Q: What does transition-state theory on rev-vdW-DF2//r2SCAN+rVV10 give for (cyclopentadienyl)tris(dimethylamido)hafnium adsorbed on a full inhibitor layer of 1,2,4-triazole (bound by triazole + OH* → C2H2N3* + H2O; 3.4 per nm²) on amorphous SiO2 with 4.1 OH per nm² (1.45 nm² cell) (remark: not checked against measurements; one patch of a glass that a learned potential made; the slab has a lower form; with estimated vibrations)?
A: The Arrhenius Ea for molecular desorption at 250 °C is 0.67 eV, the base-10 logarithm of the rate constant for desorption of the intact molecule in s⁻¹ at 150 °C is 11.1 and the base-10 logarithm of the rate constant for desorption of the intact molecule in s⁻¹ at 250 °C is 12.7.